HISS run on PdNiSn (P4/nmm) finished: calculated band gap = 0.00 eV
HSE run on Th2ZnMgN4 (Pmm2) finished: calculated band gap = 1.52 eV
HLE17 run on Ir3PtSc4 (I4/mmm) finished: calculated band gap = 0.00 eV
r2SCAN+D3(BJ)-ATM run on AgGeNO (Pmc21) finished: calculated band gap = 1.10 eV
r2SCAN+rVV10 run on Ca5SrGe2O2 (I4/mmm) (remark: doubtful: the gap is so narrow that the bands may be crossed or inverted) finished: calculated band gap = 0.07 eV
r²SCAN run on ordered Ba0.5Ca0.5 (Pm-3m) finished: calculated band gap = 0.00 eV
HSE run on ZrCaO3 (Cmcm) finished: calculated band gap = 4.63 eV
HISS run on Sc2LaNi (P4mm) finished: calculated band gap = 0.00 eV
DD-PBE0 run on InAl2N3 (P3m1), +2% uniaxial strain along [0001], other dimensions held finished: calculated band gap = 2.20 eV
r2SCAN+SOC run on HfMoGe4 (C2/m), on the lattice of NbMoGe4 finished: calculated band gap = 0.00 eV
HSE12 run on Ge3P2As (C2/m) finished: calculated band gap = 0.00 eV
HSE run on Zn3Hg4Se2Te5 (R3m), +2.4% biaxial strain in the (11-20) plane finished: calculated band gap = 0.00 eV
optB88-vdW run on TaYSb (P4/nmm), on the lattice of YHfSb finished: calculated band gap = 0.00 eV
HSE run on ordered Cs0.5Li0.5Cl (P4/nmm) finished: calculated band gap = 6.38 eV
WC run on Ga2AuLa (R-3m) finished: calculated band gap = 0.00 eV
GGA-PBEsol run on RhTi (Cmcm) finished: calculated band gap = 0.00 eV [lab value: RhTi (phase not stated): band gap = 0 eV (a metal, no gap)]